{"compound": "gas-phase dissociative ionization e⁻ + MoMeCl5 → MoCl5 + CH3⁺ + 2 e⁻", "method": "B2GP-PLYP-D3(BJ)//ωB97X-D3(BJ)", "remark": "not checked against measurements", "thermochemical threshold energy at 0 K [eV]": 10.38}
{"compound": "amorphous Si2N2O with 1.7 NH2, 3.4 OH and 3.4 NH per nm²", "system": "band of the symmetric N-H stretch of NH2 bonded to Si (2 modes per cell), 1.2 nm² cell", "method": "r2SCAN+rVV10", "remark": "not checked against measurements; one small patch, and a learned potential made the glass", "infrared intensity (per cell, field normal to the surface) [km/mol]": 16}
{"compound": "amorphous InGaZnO4", "system": "O atom (bonded to 1 In, 2 Ga and 1 Zn; 2.90 Å from the defect) at an O vacancy holding two H (charge +2; as one H on metal and a hydroxyl; the missing O was bonded to 2 In, 1 Ga and 1 Zn; nearest metals In at 2.0 Å, Zn at 2.1 Å, Ga at 2.3 Å, In at 2.8 Å and Zn at 3.2 Å)", "method": "r²SCAN", "remark": "such values missed their lab check; a learned potential made the glass", "quadrupole coupling C_Q of ¹⁷O [MHz]": -2.63, "field-gradient asymmetry η": 0.89}
{"compound": "a-SiO2 with 4.1 OH/nm²", "system": "reaction O-SiHMe(OEt)* + H2O → O-SiHMe(OH)* + EtOH (co-reactant's ligand exchange; following O-H* + SiHMe(OEt)2 → O-SiHMe(OEt)* + EtOH; the grafted Si is bonded to one O of the surface), 1.45 nm² cell", "method": "transition-state theory on HSE06-D3(BJ)//r2SCAN+rVV10", "remark": "r2SCAN+rVV10 missed its lab check on barriers; one patch of a glass that a learned potential made", "log10 of the rate of crossing the barrier in s⁻¹ (from the gas at 1 Torr, per free site, 100 °C)": -5.6, "log10 of the rate of crossing the barrier in s⁻¹ (from the gas at 1 Torr, per free site, 200 °C)": -4.2, "log10 of the rate of crossing the barrier in s⁻¹ (from the gas at 1 Torr, per free site, 300 °C)": -3.3, "log10 of the rate of crossing the barrier in s⁻¹ (from the gas at 1 Torr, per free site, 400 °C)": -2.6, "log10 of the rate constant of crossing the barrier in s⁻¹ (from the adsorbed state, 100 °C)": -1.1, "log10 of the rate constant of crossing the barrier in s⁻¹ (from the adsorbed state, 200 °C)": 1.5}